Simulation summary

With DFT (r2SCAN), we obtain for Ti6LiZn2Sn3 (C2/m) a ΔEf of -0.28 eV per atom.

With DFT (r2SCAN), we obtain for ZrCdNAs (R-3m) a ΔEf of -0.88 eV per atom.

Calculations on ordered Sr0.8Ba0.2S (I4/mmm) with WC (remark: doubtful: it includes the strain energy of another functional's geometry) yield a ΔEf of -2.18 eV per atom.

Calculations on VSiW (I4mm) with SevenNet-l3i5 (machine-learned potential) yield a ΔEf of -0.31 eV per atom.

Calculations on Ba2Ca2As2O (I4/mmm) with DFT-PBEsol yield a ΔEf of -1.76 eV per atom.

Calculations on NaLiRb2S2 (C2) with hybrid DFT (HSE06) (remark: doubtful: it includes the strain energy of another functional's geometry) yield a ΔEf of -1.02 eV per atom.

Calculations on BaPdAgZn (R3m) with DFT-PBEsol yield a ΔEf of -0.38 eV per atom.

With r2SCAN+rVV10, we obtain for Pd2Te (P63/mmc) a ΔEf of -0.25 eV per atom.

With PET-OMat-S+D3(BJ) (machine-learned potential), we obtain for YTeI (P4/nmm) a ΔEf of -1.32 eV per atom.

With PET-OMat-S (machine-learned potential), we obtain for Ag2MnGeS4 (I-4) a ΔEf of -0.36 eV per atom.

Calculations on RaGaO6I (P312) with DFT (r2SCAN) yield a ΔEf of -1.59 eV per atom.

With optB88-vdW, we obtain for BeHg3S4 (P-43m) a ΔEf of -0.42 eV per atom.

With DFT (LDA), we obtain for Cs2Pb2O3 (R-3m) a ΔEf of -1.42 eV per atom.

With DFT (r2SCAN), we obtain for Ge2Te3 (P-31m) (remark: doubtful: it includes the strain energy of another functional's geometry) a ΔEf of -0.03 eV per atom.

With DFT (LDA), we obtain for K2AlH5 (P4/mmm) a ΔEf of -0.33 eV per atom.

Calculations on Ga4AlP4As (Imm2) with r2SCAN+SOC yield a ΔEf of -0.55 eV per atom.

With optB86b-vdW, we obtain for Na2SrPbBr6 (R3) (remark: doubtful: it includes the strain energy of another functional's geometry) a ΔEf of -1.80 eV per atom.

Calculations on LaCu2P2 (I4/mmm) with DFT (r2SCAN) yield a ΔEf of -0.84 eV per atom.

With DFT-PBEsol, we obtain for L12 ZrPt3 (Pm-3m) a ΔEf of -1.06 eV per atom. When ZrPt3 (P63/mmc) is measured, the formation enthalpy is -552 kJ/mol (298 K).

With rev-vdW-DF2, we obtain for Sb4GaNAs4 (I-4) a ΔEf of 0.24 eV per atom.

With WC, we obtain for LaIrC2 (Cmcm) (remark: doubtful: it includes the strain energy of another functional's geometry) a ΔEf of -0.34 eV per atom.

With PET-OMAD-S (machine-learned potential), we obtain for LuTaGe4 (Amm2) a ΔEf of -0.42 eV per atom.

With DFT-PBEsol, we obtain for AuCuGa (P3m1) a ΔEf of -0.08 eV per atom.

With DFT (r2SCAN), we obtain for K2YRuO6 (Fm-3m) a ΔEf of -1.98 eV per atom.